First-principles data

Ta5Rh (space group P4/mmm), (110) surface, 4.6 Å film
functional: r2SCAN meta-GGA
⟨d_NN⟩: 2.636 angstrom
slab thickness d between the centres of the outermost atoms: 2.280 angstrom
separation of the closest pair of atoms: 2.570 angstrom

tetragonal RbNbAsO5Cl (space group P4/nmm), neutral oxygen vacancy (V_O) (1-fold site), supercell size: 36 atoms
functional: DD-r²SCANH
calculated electronic gap between occupied and empty levels: 3.709 eV
net μ_spin per cell: 2 μ_B
maximum site-projected spin moment: 1.170 μ_B

MgPd5Ag4 (space group P4/mmm), (110) surface, 4.5 Å film
functional: r²SCAN+SOC
work function Φ: 4.70 eV

tetragonal Pd3Se (space group I-4), (110) slab, 14.3-Å-thick slab
functional: HSE06 hybrid DFT
calculated energy gap: 0.00 eV

monoclinic Ga6PAs5 (space group C2)
functional: PET-OMat-S (machine-learned potential)
cell volume per atom: 23.3 A^3/atom

calcium metagermanate wollastonite
functional: DFT-LDA
calculated largest spacing between adjacent energy levels near the Fermi level: 3.494 eV
calculated electronic gap between occupied and empty levels: 3.494 eV

Ta2Pd9Zn (space group P4/mmm), neutral Ta vacancy, 24-atom cell
functional: BEEF-vdW
density of states within about 0.4 eV of the Fermi energy: 0.640 states/eV per atom

tetragonal ScHfP2 (space group I4_1/amd)
functional: PET-OMat-S (machine-learned potential)
stiffness matrix element C44: 52.38 GPa
Poisson's ratio from the Hill-averaged bulk and shear moduli: 0.239
speed of sound (longitudinal, polycrystalline): 5.814 km/s
aggregate shear-wave velocity V_S: 3.404 km/s
θ_D from elastic constants: 426.8 K

rhombohedral CsNa2Bi (space group R-3m), neutral hydrogen interstitial (H_i), relative to the pure elements, supercell of 32 atoms
functional: vdW-DF3-opt1
remark: doubtful: it includes the strain energy of another functional's geometry
E_f: 0.58 eV

MoVSe2Te2 (space group P3m1), Ga substituting for Mo, 1 in 4
functional: r²SCAN+rVV10
remark: doubtful
cell parameter a: 3.509 angstrom
c-axis lattice parameter: 13.55 angstrom
avg. dopant–NN distance (6 neighbors): 2.749 angstrom
relative change in volume per atom: 3.988 %

orthorhombic Zn3HgSe2Te2 (space group Amm2)
functional: HSE06 hybrid DFT
ΔH_f: -0.60 eV per atom

tetragonal Mn4CuAl5 (space group P4/mmm), neutral antisite aluminum on the manganese sublattice (Al_Mn) (site 2 of 2), supercell size: 40 atoms
functional: r2SCAN meta-GGA
average nearest-neighbor outward relaxation at the defect site: 0.054 angstrom
maximum atomic displacement in the host lattice: 0.099 angstrom

tetragonal BaIrPtGa2 (space group P4/nmm)
functional: DFT-LDA
remark: doubtful: it includes the strain energy of another functional's geometry
ΔH_f: -0.66 eV per atom

RaF2 (space group Fm-3m), (111) surface, 11.0 Å film
functional: r²SCAN+SOC
EA: 0.97 eV

tetragonal BaNi2Ga2 (space group I4/mmm), (100) slab, 4.2-Å-thick slab
functional: PET-OMat-S (machine-learned potential)
specific surface energy: 0.66 J m-2

triclinic InGaAl2B2P6 (space group P1)
functional: DFT (PBEsol)
remark: doubtful
direction-averaged optical dielectric constant: 10.51
mean long-wavelength refractive index: 3.242

orthorhombic Hf3ZnO (space group Cmcm), (110) slab, 6.4-Å-thick slab
functional: r2SCAN meta-GGA
density of states within about 0.2 eV of the Fermi energy: 0.974 states/eV per atom

scheelite-type barium tungsten oxide (space group I4_1/a), neutral fluorine interstitial (F_i), relative to the pure elements, supercell of 24 atoms
functional: r2SCAN meta-GGA
E_f: -0.63 eV

cubic MgRh2Si (space group Fm-3m), neutral magnesium vacancy (V_Mg), supercell size: 32 atoms
functional: r2SCAN meta-GGA
average nearest-neighbor outward relaxation at the defect site: -0.051 angstrom
maximum atomic displacement in the host lattice: 0.053 angstrom

rhombohedral Sc4Cu2ZnAl (space group R-3m), (11-20) slab, 11.6-Å-thick slab
functional: r2SCAN meta-GGA
specific surface energy: 1.40 J m-2

orthorhombic Mg3CdZn2O6 (space group C222), neutral zinc vacancy (V_Zn), supercell size: 48 atoms
functional: DFT (PBEsol)
net μ_spin per cell: 2 μ_B
maximum site-projected spin moment: 0.338 μ_B

orthorhombic TiV5W6 (space group Immm)
functional: DFT (PBEsol)
remark: without LO-TO splitting
maximum zone-center phonon frequency (no LO-TO splitting): 311 1/cm

rhombohedral lanthanum aluminium oxide, niobium incorporated on the aluminum sublattice (Nb_Al), 1 of 8 replaced
functional: r2SCAN meta-GGA
net μ_spin per cell: 2 μ_B

Sc4Sb2PS (space group P2/m)
functional: HISS
density of states within about 0.4 eV of the Fermi energy: 0.256 states/eV per atom